Calculated properties

| compound | symmetry | case | functional | remark | result | observed |
|---|---|---|---|---|---|---|
| Rb2Cd3 | P-3 | - | r²SCAN+rVV10 | - | theoretical density 3.48 g/cm3; atomization energy per atom 1.14 eV per atom; N(EF) 0.441 per eV per atom | - |
| Sb1 Th2 Tl1 | R-3m | - | isotropic Eliashberg theory in PBEsol | - | superconducting critical temperature Tc from the isotropic Eliashberg equations 0.0 K | - |
| Al1 Ba1 Ge1 H1 | P3m1 | temperature: 300, bands: hse06, carriers: holes, doping: 19 | perturbation theory (r²SCAN) | - | AMSET input high-frequency relative permittivity 12.4 | - |
| In1 N1 Ni3 | Pm-3m | - | linear response in PBEsol | - | EPC constant λ 0.31 | - |
| Nb1 S4 Tl3 | I-43m | - | G0W0 with spin-orbit coupling | - | calculated energy band gap 3.0 eV | optical gap = 2.5 eV (optical transmittance edge) |
| MgHgO2 | P63/mmc | temperature: 300, bands: hse06, carriers: holes, doping: 19 | strained cells' stresses (r²SCAN) | - | longitudinal modulus M passed to AMSET 147 GPa | - |
| Pb1 Pt2 Sb1 | P-6m2 | - | DFT (r2SCAN) | - | net spin moment 0.0 Bohr magnetons per atom | - |
| C1 F2 Nb2 Pb1 | P-3m1 | - | r²SCAN+rVV10, from the optical spectrum | - | Drude plasma frequency 5.58 eV | - |
| defect chalcopyrite mercury gallium selenide | - | - | HSE06 with spin-orbit coupling | - | ΔEg (smallest vertical gap minus band gap, HSE06 with SOC) 0.00 eV; decrease in the HSE06 bandgap on including SOC 0.15 eV | - |
| Ca1 Na1 P2 Pt2 | P-6m2 | - | DFT-PBEsol | - | net spin moment 0.0 Bohr magnetons per atom | - |
| Be1 Ge1 N2 | Pmc21 | - | hybrid DFT (HSE06) | - | V/N 9 Å3/atom | - |
| w-boron nitride | - | - | hybrid DFT (HSE06) | - | calculated energy band gap 6.5 eV | BN (h-BN, P63/mmc): band gap = 5.9 eV (approximate) |
| Cl2 Hg1 Li2 S1 | Cmc21 | - | r²SCAN+rVV10, for one domain at 0 K | - | absolute c-axis piezoelectric strain coefficient d33 9.8 pC/N | - |
| lutetium oxyiodide | Cmcm | - | r²SCAN+D4 | without LO-TO splitting | highest-frequency Γ mode without LO–TO splitting 539 cm-1 | - |
| B1 Ca2 N5 | R-3m | - | DFT (r2SCAN) | - | theoretical density 2.17 g/cm3; energy above the convex hull of competing phases 35 meV atom⁻¹; atomization energy per atom 5.14 eV per atom | - |
| Cs3 S4 Ta1 | I-43m | - | hybrid DFT (HSE06) | - | calculated direct band gap 3.68 eV | - |